Simulation summary

Q: What does r2SCAN+SOC give for CsInAl2Cl8 [R-3]?
A: The valence-band spin splitting Δ_v is 0.00 meV, the valence-band spin-splitting coefficient α is 0.00 eV Å, the spin-splitting energy ΔE (CB) is 0.00 meV and the coefficient α of the linear-in-k spin splitting in the conduction band is 0.00 eV Å.